* amorphous mixed oxide of indium, gallium and zinc in the atomic proportions 4:1:1, O atom (bonded to 2 In, 1 Ga and 1 Zn; 2.96 Å from the defect) at an O vacancy holding one H (charge +1; as H on metal; the missing O was bonded to 1 In and 2 Ga; nearest metals Ga at 1.8 Å, In at 2.3 Å, Ga at 2.7 Å, In at 3.6 Å and In at 3.6 Å): LAK on r2SCAN geometries (remark: such values missed their lab check; a learned potential made the glass; the sign means little, as η is near 1) quadrupole coupling C_Q of ¹⁷O -2.16 MHz
* non-crystalline In-Ga oxide of metal composition In:Ga = 3:1, O atom (bonded to 3 In at 2.05 to 2.22 Å), defect-free, melt-quenched sample 4: LAK on r2SCAN geometries (remark: such values missed their lab check; a learned potential made the glass) quadrupole coupling C_Q of ¹⁷O 5.52 MHz
* amorphous mixed oxide of indium, gallium and zinc in the atomic proportions 1:3:6, O atom (bonded to 1 In, 2 Ga and 1 Zn; 2.72 Å from the defect) at interstitial H (charge -1; as a hydroxyl; nearest metals Ga at 2.4 Å, Zn at 2.5 Å, Zn at 2.6 Å, Zn at 2.7 Å and Ga at 2.9 Å): HSE06 on r2SCAN geometries (remark: such values missed their lab check; a learned potential made the glass; metals trap two of the electrons, and in HSE06 such forms are almost never as stable as charge +1; includes a lasting rearrangement of the glass) quadrupole coupling C_Q of ¹⁷O -2.52 MHz
* amorphous mixed oxide of indium, gallium and zinc in the atomic proportions 1:3:2, O atom (bonded to 2 In and 1 Ga; 3.38 Å from the defect) at interstitial H (charge -1; as a hydroxyl; nearest metals Ga at 2.4 Å, In at 2.7 Å, In at 2.8 Å, Ga at 3.1 Å and Zn at 3.4 Å): r2SCAN (remark: such values missed their lab check; a learned potential made the glass; metals trap two of the electrons, and in HSE06 such forms are almost never as stable as charge +1) quadrupole coupling C_Q of ¹⁷O 4.33 MHz, field-gradient asymmetry η 0.80
* amorphous InGaZnO4, O atom (bonded to 3 Zn; to 4 Zn without the defect; 1.79 Å from the defect) at an O vacancy (charge +2; the missing O was bonded to 1 Ga and 2 Zn; nearest metals Zn at 1.9 Å, Ga at 2.1 Å, Zn at 2.6 Å, Zn at 2.8 Å and Zn at 3.3 Å): HSE06 on r2SCAN geometries (remark: such values missed their lab check; a learned potential made the glass) quadrupole coupling C_Q of ¹⁷O 3.71 MHz
* amorphous mixed oxide of indium, gallium and zinc in the atomic proportions 2:2:1, O atom (bonded to 2 Ga and 1 Zn at 1.87 to 1.95 Å), defect-free, melt-quenched sample 7: r2SCAN (remark: such values missed their lab check; a learned potential made the glass) quadrupole coupling C_Q of ¹⁷O 3.67 MHz, field-gradient asymmetry η 0.54
* amorphous mixed oxide of indium, gallium and zinc in the atomic proportions 3:1:1, O atom (bonded to 2 In and 1 Zn; to 3 In and 1 Zn without the defect; 3.02 Å from the defect) at an O vacancy holding one H (charge -1; as H on metal; the missing O was bonded to 3 In and 1 Ga; nearest metals Ga at 1.7 Å, In at 2.4 Å, In at 2.6 Å, In at 2.9 Å and In at 3.4 Å): LAK on r2SCAN geometries (remark: such values missed their lab check; a learned potential made the glass; it may ionize in a larger cell; metals trap two of the electrons, and in HSE06 such forms are almost never as stable as charge +1; includes a lasting rearrangement of the glass) quadrupole coupling C_Q of ¹⁷O 5.36 MHz
* amorphous Ga-Zn oxide (Ga:Zn = 5:1), O atom (bonded to 3 Ga at 1.84 to 2.02 Å), defect-free, quenched sample 2: HSE06 on r2SCAN geometries (remark: such values missed their lab check; a learned potential made the glass) quadrupole coupling C_Q of ¹⁷O 5.91 MHz
* Ga₂O₃ (amorphous), O atom (bonded to 3 Ga; 2.40 Å from the defect) at an O vacancy holding two H (charge 0; as two H on metals; the missing O was bonded to 3 Ga; nearest metals Ga at 1.6 Å, Ga at 1.8 Å, Ga at 2.7 Å, Ga at 2.8 Å and Ga at 3.4 Å): HSE06 on r2SCAN geometries (remark: such values missed their lab check; a learned potential made the glass) quadrupole coupling C_Q of ¹⁷O 6.12 MHz
* non-crystalline In-Ga oxide of metal composition In:Ga = 1:1, O atom (bonded to 3 Ga; 2.07 Å from the defect) at an O vacancy (charge +2; the missing O was bonded to 1 In and 2 Ga; nearest metals Ga at 1.8 Å, In at 2.3 Å, Ga at 2.7 Å, Ga at 2.8 Å and In at 3.2 Å): LAK on r2SCAN geometries (remark: such values missed their lab check; a learned potential made the glass; includes a lasting rearrangement of the glass) quadrupole coupling C_Q of ¹⁷O 4.85 MHz
* amorphous mixed oxide of indium, gallium and zinc in the atomic proportions 4:2:3, O atom (bonded to 2 In and 2 Ga; 3.68 Å from the defect) at an O vacancy holding one H (charge -1; as H on metal; the missing O was bonded to 3 In and 1 Zn; nearest metals In at 1.9 Å, In at 2.2 Å, In at 2.2 Å, In at 2.4 Å and Zn at 2.9 Å): r2SCAN (remark: such values missed their lab check; a learned potential made the glass; it may ionize in a larger cell; metals trap two of the electrons, and in HSE06 such forms are almost never as stable as charge +1) quadrupole coupling C_Q of ¹⁷O 1.71 MHz, field-gradient asymmetry η 0.16
* amorphous mixed oxide of indium, gallium and zinc in the atomic proportions 2:1:1, O atom (bonded to 3 In and 1 Zn; 3.26 Å from the defect) at interstitial H (charge -1; as a hydroxyl; nearest metals Zn at 2.1 Å, Zn at 2.3 Å, Ga at 2.3 Å, In at 2.7 Å and In at 3.0 Å): r2SCAN (remark: such values missed their lab check; a learned potential made the glass; it may ionize in a larger cell; metals trap two of the electrons, and in HSE06 such forms are almost never as stable as charge +1) quadrupole coupling C_Q of ¹⁷O 3.69 MHz, field-gradient asymmetry η 0.72